Calculations on the reaction Al(N(CH3)2)3F* → Al(N(CH3)2)2F* + N(CH3)2* on Al/Ir-terminated IrAl(110) with rev-vdW-DF2 yield a length of the breaking Al-N bond in the transition state of 2.56 angstrom, a TS imaginary mode frequency with a frozen slab (absolute value) of 109 cm^-1, a transition-state net Bader charge of the adsorbate of -0.97 e and a ZPE correction to the forward barrier of -0.08 eV.
With r²SCAN-D4//PBE0-D3(BJ), we obtain for the gas-phase reaction BCl2(OtBu) → BCl2 + OtBu (remark: not checked against measurements) a bond dissociation enthalpy at 298 K of 528.8 kJ/mol.
With r²SCAN-D4//ωB97X-D3(BJ), we obtain for gaseous FeOF (name: fluorooxoiron) (remark: the quartet is spin-contaminated, so the true gap may differ much; a ground state's spin is unsure) a ΔE_elec (quartet − sextet) of 0.41 eV.
With ωB97M-V/SMD//B3LYP-D4 with 12 explicit outer waters, we obtain for C2H3N3 binding to [Pd(H2O)4]²⁺ in water (giving [Pd(C2H3N3)(H2O)3]²⁺ + H2O) (ligand, in any protonation state: 1,2,4-triazole) (remark: this method missed its lab check; the method's mean absolute error on like measurements is 1.8 log units; a structure keeps a stray imaginary mode) a log K for binding at 25 °C of 8.9 and a standard reaction Gibbs energy at 25 °C of -50.9 kJ/mol.
Calculations on CH3CHNCH3 adsorbed on Al-terminated θ-CuAl2(001) with optB88-vdW//rev-vdW-DF2 (remark: the same calculation in rev-vdW-DF2 missed its lab check on binding energies) yield a harmonic free energy of adsorption at 10 Pa and 200 °C of -0.83 eV, a harmonic free energy of adsorption at 10 Pa and 300 °C of -0.54 eV and a harmonic free energy of adsorption at 10 Pa and 400 °C of -0.26 eV.
Calculations on the reaction Ru(EtCp)(dmpd)* → Ru(CH3C(CH)CHC(CH2)CH3)(EtCp)* + H* on Ru(0001) precovered with 5.0 H per nm² (1.59 nm² cell, dmpd: 2,4-dimethylpentadienyl) with rev-vdW-DF2 (remark: this method missed its lab check on clean surfaces' barriers; the search may have missed a lower arrangement of the layer; any barrier to entering the layer is left out) yield an E_TS − E(gas-phase reactant) of -0.99 eV.
With HSE06 on r²SCAN geometries, we obtain for an O atom (bonded to 3 In; to 4 In without the defect; 2.24 Å from the defect) at an O vacancy (charge +2; the missing O was bonded to 3 In; nearest metals In at 1.9 Å, In at 2.2 Å, In at 2.6 Å, In at 3.5 Å and In at 3.7 Å) in amorphous In-Ga-Zn oxide (In:Ga:Zn = 10:1:1) (remark: such values missed their lab check; a learned potential made the glass; the structure isn't a minimum in HSE06; includes a lasting rearrangement of the glass; the sign means little, as η is near 1) a ¹⁷O quadrupole coupling constant (C_Q) of -4.50 MHz.
With scalar-relativistic PBE0, we obtain for the Ar + Sb system (two neutral atoms in free space) (head-on approach along the lowest potential curve found, at the stated c.m. energy) (remark: not checked against measurements) a minimum approach distance at an energy of 1000 eV of 0.595 angstrom and a minimum approach distance at an energy of 3000 eV of 0.4011 angstrom.